Calculated properties

Task: estimate the PBE result for TaMo5 [Cmmm] (+2% biaxial strain in the (001) plane).
Answer: unit cell dimension a 4.599 Å, b-axis length 13.77 Å, unit-cell parameter c 3.145 Å, mass density 11.02 g/cm3, average nearest-neighbor distance 2.758 Å and min. Mo–1NN distance 2.744 Å